[DD-r²SCAN] Si₂N₂O (disilicon dinitride oxide) (Cmc2₁), copper on the silicon site (Cu_Si), net magnetization 3 μB (q = 0), 2 μB (q = -1) (remark: a real capture probably passes through an excited state; such barriers missed their lab check, and real ones can be far lower): Marcus capture barrier (hole capture at charge -1) = 0.25 eV
[HISS] monoclinic HfO2 (P21/c), Ti on Hf's site next to interstitial N, net spin 1 μB at charge -2 and 0 μB at charge -3, in a metastable form at charge -2 (remark: one charge is never the lowest (negative U); the same atoms are lower as another defect; the host also self-traps holes; such barriers missed their lab check, and real ones can be far lower): Marcus capture barrier (hole capture at charge -3) = 0.35 eV
[r2SCAN meta-GGA] GaN (gallium nitride), calcium–vacancy complex (Ca_Ga–V_Ga), spin state with total moment 1 μB for defect charge -1 and 2 μB for defect charge -2, metastable form of the defect at charge -2 (remark: one charge is never the lowest (negative U); the pair isn't bound at some charges; one charge would lose its carrier to a band; from an extrapolated curve; such barriers missed their lab check, and real ones can be far lower): Marcus capture barrier (electron capture at charge -1) = 0.28 eV, classical capture barrier from the configuration-coordinate curves (hole capture at charge -2) = 1.17 eV, Marcus capture barrier (hole capture at charge -2) = 0.63 eV
[HISS] beta-silicon nitride, magnesium–silicon complex (Mg_Si–Si_N), N site with Si coordination number 3 and average bond distance 1.74 Å, supercell moment 0 μB for charge +3, 1 μB for charge +2 (remark: it has rearranged away from the named sites; one vibration describes it poorly; such barriers missed their lab check, and real ones can be far lower): Marcus capture barrier (electron capture at charge +3) = 1.40 eV, classical capture barrier from the configuration-coordinate curves (hole capture at charge +2) = 1.93 eV, Marcus capture barrier (hole capture at charge +2) = 0.69 eV